DFT results

1. RhNiCu (space group P3m1): DFT (LDA) density of states within about 0.4 eV of the Fermi level 1.274 states/eV per atom, spin polarisation near the Fermi level -20.92 %, largest spin moment on one atom 0.533 μB
2. Li2CuHgSb2 (space group P3m1), superlattice with a 2 + 2 repeat: PBE+D3(BJ) density of states within about 0.4 eV of the Fermi level 0.289 states/eV per atom
3. cubic Laves phase SrPd2 (space group Fd-3m): WC density of states within about 0.4 eV of the Fermi level 0.465 states/eV per atom
4. BAlSbAs (space group Pm), superlattice with a 3 + 3 repeat: DFT (LDA) density of states within about 0.4 eV of the Fermi level 0.085 states/eV per atom
5. ordered IrNiGe0.5Si1.5 (space group Pm): DFT (PBE) density of states within about 0.4 eV of the Fermi level 0.326 states/eV per atom
6. ordered Ta0.5Nb0.5SiC2 (space group P3m1), superlattice with a 2 + 2 repeat: DFT (PBEsol) density of states within about 0.4 eV of the Fermi level 0.375 states/eV per atom
7. ordered Al0.5In0.5BSb2 (space group P-4m2), superlattice with a 2 + 2 repeat: r²SCAN+D4 density of states within about 0.4 eV of the Fermi level 0.093 states/eV per atom
8. gamma-TiAl (space group P4/mmm), superlattice with a 1 + 1 repeat: vdW-DF-cx density of states within about 0.4 eV of the Fermi level 0.864 states/eV per atom, Drude plasma energy (mean over directions) 4.932 eV, Drude plasma energy (in the basal plane) 5.109 eV, Drude plasma energy (along c) 4.559 eV, resistivity times mean free path, ρλ (mean over directions) 8.736 10⁻¹⁶ Ω m², resistivity times mean free path, ρλ (in the basal plane) 8.115 10⁻¹⁶ Ω m²